Simulation summary

- Ta<sub>2</sub>C (tantalum hemicarbide) in #166, (11-20)-oriented surface, 7.7 Å film: r2SCAN+SOC (remark: doubtful: it includes the strain energy of another functional's geometry) E<sub>surf</sub> 3.6 J/m2
- InGaAlP<sub>3</sub> in #44, (010)-oriented surface, 5.9 Å film: r2SCAN+rVV10 (remark: doubtful: it includes the strain energy of another functional's geometry) E<sub>surf</sub> 1.1 J/m2
- Pb<sub>2</sub>SSe in #156, (11-20)-oriented surface, 10.1 Å film: MACE-MPA-0 (machine-learned potential) E<sub>surf</sub> 0.1 J/m2
- antifluorite magnesium stannide in #225, (110)-oriented surface, 7.1 Å film: DFT (r2SCAN) (remark: doubtful: it includes the strain energy of another functional's geometry) E<sub>surf</sub> 0.7 J/m2
- Ga<sub>2</sub>AlAs<sub>2</sub>Sb in #8, (010)-oriented surface, 4.2 Å film: PET-OMat-S (machine-learned potential) E<sub>surf</sub> 0.4 J/m2
- orthorhombic perovskite barium zirconium sulfide, (100)-oriented surface, 3.5 Å film: PET-OMAD-S (machine-learned potential) E<sub>surf</sub> 0.9 J/m2
- LaNbO4 in I41/a, (001) surface, 11.7 Å film: DFT-PBE E<sub>surf</sub> 0.6 J/m2
- B2 MnPd, (110)-oriented surface, 17.4 Å film: DFT (LDA) (remark: not the ground state; doubtful: it includes the strain energy of another functional's geometry) E<sub>surf</sub> 1.7 J/m2